Formula, Symmetry, Case, Method, Remark, Surface energy γ [J m-2]
trigonal RhCu₂Al₃(112̄0), P3̄m1, 6.3 Å thick layer, HISS, doubtful: it includes the strain energy of another functional's geometry, 1.50
cubic YB₆(110), Pm3̄m, 11.5 Å thick layer, LDA, doubtful: it includes the strain energy of another functional's geometry, 3.16
monoclinic Sr₃Cr₂O₈(100), C2, 4.3 Å thick layer, PBEsol, -, 0.80
hexagonal TiRhP(101̄0), P6̄2m, 16.2 Å thick layer, r2SCAN, doubtful: it includes the strain energy of another functional's geometry, 2.37
monoclinic TiAl₆(100), C2/m, 4.7 Å thick layer, WC, doubtful: it includes the strain energy of another functional's geometry, 1.11
monoclinic Ti₂Ta₂Nb₂C₃(001), C2/m, 7.2 Å thick layer, PET-MAD-S 1.6 (machine-learned potential), -, 2.49
Sr4CaO5, I4/m, "(110) surface, 22.6 Å film", r2SCAN, -, 1.01
rhombohedral SrCaNI(112̄0), R3̄m, 5.8 Å thick layer, PBEsol+D3(BJ), doubtful: it includes the strain energy of another functional's geometry, 1.06
tetragonal CoPd₄Al₅(110), P4/mmm, 8.5 Å thick layer, HISS, doubtful: it includes the strain energy of another functional's geometry, 1.47
tetragonal Rh₈Pd(110), I4/mmm, 11.4 Å thick layer, PBEsol, -, 2.89
orthorhombic ordered Ga₀.₂Al₀.₈N(001), Immm, 14.4 Å thick layer, r2SCAN, -, 3.40
hexagonal Ni₂Si(101̄0), P6̄2m, 16.6 Å thick layer, r²SCAN+rVV10, doubtful: it includes the strain energy of another functional's geometry, 2.59
Ta5W, Cmmm, "(010) surface, 20.8 Å film", LDA, doubtful: it includes the strain energy of another functional's geometry, 2.68
ZrNiGe, Pnma, "(010) surface, 7.7 Å film", r²SCAN+rVV10, -, 2.49
cubic MgYCu₂(110), Fm3̄m, 11.6 Å thick layer, PBEsol, -, 1.20
SrPtZn, P-62m, "(10-10) surface, 6.3 Å film", LDA, doubtful: it includes the strain energy of another functional's geometry, 1.01